Compound & Case & Method & Remark & log10 of the equilibrium site occupancy (fraction of sites) by the intact molecule at 250 °C, neglecting reactions \\
\hline
amorphous SiO2 with 4.1 OH per 100 Å² of surface & HfCl4 adsorbed on a full inhibitor layer of butyltrihydroxysilane (bound by Si(nBu)(OH)3 + H* → SiC4H11O2* + H2O; 2.8 per nm²), A = 1.45 nm², P = 10 Pa & transition-state theory on optB88-vdW//r2SCAN+rVV10 & not checked against measurements; one patch of a glass that a learned potential made; the slab has a lower form; with estimated vibrations & 0.0 \\